Calculated properties

Within r2SCAN+rVV10 with HSE06 band edges, tetragonal Ba₂OTe (001) on monoclinic indium disilicate (110) is found to have a valence offset (film less substrate) of 2.91 eV and a conduction offset (film less substrate) of 0.55 eV.
the BaₓPb₁₋ₓSnO₃ (x = 0.5)/strontium hafnate heterojunction, pseudomorphic on KTaO₃(001) was studied in a dielectric-dependent hybrid with spin–orbit coupling, where its hole barrier from the first layer into the second equals 0.627 eV, its calculated first layer's gap equals 3.159 eV and its calculated second layer's gap equals 6.313 eV.
Within r2SCAN+rVV10, a bilayer of As₂O₃ (remark: this method failed a lab check: normal stiffness) is found to have a normal stiffness of 62.5 GPa/nm.
Ga substituting for Ge or Si at the Ti₅Si₃(0001)/Si₀.₅Ge₀.₅(111) interface (0.63×10¹⁴ atoms/cm²) was studied in r²SCAN (remark: another sort of site lies lower; the contact is strongly strained; an idealized interface; this method failed its lab check), where its segregation energy (from the interior of Si0.5Ge0.5) equals -0.67 eV and its segregation energy (from the interior of Ti5Si3) equals -0.91 eV.
Within r2SCAN+rVV10, Au(111) on ZrO2-ended BaZrO3(001) (cubic perovskite structure) (remark: this method failed a lab check: a work of adhesion's change between two substrates) is found to have a work of separation of 0.89 J/m², a work of adhesion (at most twice the metal's surface energy) of 0.89 J/m² and a contact angle of 106 degrees.
P41212 SiO2(101) on monolayer MoSe2 was studied in r2SCAN+rVV10 (remark: this method missed its lab check), where its static permittivity of the film's bulk crystal along the normal equals 4.01 and its electronic permittivity of the film's bulk crystal along the normal equals 2.25.
the titanium nitride (001)–corundum-structured indium oxide (112̄0) interface was studied in r2SCAN+rVV10, where its spacing equals 1.87 Å.
Within r²SCAN, ZrVSi on Ge(110) is found to have an interface energy of 0.79 J/m².
Within r2SCAN with HSE06 band edges, a CaAl₂/InAlP₂ (001) stack (remark: this method failed its lab check) is found to have an electron barrier of 0.73 eV and a hole barrier of 1.50 eV.
rhombohedral nickel subsulfide (011̄2) on monoclinic Cu₂SiSe₃ (010) was studied in r2SCAN+rVV10, where its shortest distance across equals 2.22 Å and its interface dipole equals -0.56 eV.
P63/mmc Cr2AlC(0001) on Ibam V6Si5(110) was studied in r2SCAN+rVV10, where its work of separation equals 5.22 J/m², its shortest distance across equals 2.33 Å and its contact potential equals -0.22 eV.
Within a dielectric-dependent hybrid with spin–orbit coupling, BiGaO3/KSbO3 on NdGaO3(001) is found to have a hole barrier from the first layer into the second of 1.343 eV, a calculated first layer's gap of 3.326 eV and a calculated second layer's gap of 1.944 eV.
hexagonal vanadium aluminum carbide (101̄0) on monoclinic SrBi₂O₄ (100) was studied in r2SCAN+rVV10 (remark: this method failed a lab check: work of separation), where its work of separation equals 0.79 J/m².
the cobalt aluminide (110)–diplatinum silicide (112) interface was studied in r2SCAN+rVV10 (remark: this method failed its lab check), where its work of separation equals 3.71 J/m², its work of adhesion (at most twice the metal's surface energy) equals 3.71 J/m² and its contact angle equals 67 degrees.
Within r²SCAN, the Zn-on-Al or Zn-on-Ga substitutional defect at the interface of Al₀.₅Ga₀.₅As on (001) GaAs (0.78×10¹⁴ atoms/cm²) is found to have a segregation energy (from the interior of GaAs) of 0.03 eV and a segregation energy (from the interior of Al0.5Ga0.5As) of -0.12 eV.
a Pd₂As/aluminum nitride (101̄0) stack was studied in r²SCAN, where its interface energy equals 2.05 J/m².
Within r2SCAN+rVV10 with HSE06 band edges, tetragonal lead titanate (100) on cubic calcium fluoride (110) is found to have a valence offset (film less substrate) of 3.65 eV and a conduction offset (film less substrate) of -2.98 eV.
Within r2SCAN with HSE06 band edges, a TiCu₂Al/cadmium selenide (0001) stack (remark: this method failed its lab check) is found to have an electron barrier of -0.41 eV and a hole barrier of 1.83 eV.
Within r2SCAN+rVV10, cubic cesium hexachlorostannate (110) on cubic indium arsenide (110) is found to have a work of separation of 0.14 J/m², a shortest distance across of 3.16 Å and an interface dipole of -0.09 eV.
Within HSE, hydrogen at an interfacial interstitial position in the MoSi₂(001)/Si(110) contact (1.59×10¹⁴ atoms/cm²) (remark: an idealized interface; the same calculation in r2SCAN failed its lab check) is found to have an electron barrier of 0.66 eV and a hole barrier of 0.49 eV.
1L-phosphorene/palladium (111) was studied in r2SCAN+rVV10, where its unrelaxed work of separation equals 2.841 J/m², its spacing equals 1.961 Å, its work function of the contact equals 5.353 eV and its change of vacuum level on adding the sheet equals -0.774 eV.
Tc3Ti on amorphous ZrO2 was studied in r²SCAN (remark: a learned potential made the glass; this method failed a lab check: effective work function on HfO₂), where its effective work function equals 4.080 eV.
Within r2SCAN+rVV10 with HSE06 band edges, 1L-MoSeTe/1L-WTeSe (remark: this method failed a lab check: barrier for holes) is found to have a hole barrier from the lower sheet into the upper of -0.349 eV.
H (interstitial) at the boundary between the GaAs layer and the underlying Ge(110) (1.46×10¹⁴ atoms/cm²) was studied in HSE (remark: another sort of site lies lower), where its energy relative to the main interface site (as an interstitial, in the interface) equals 0.00 eV.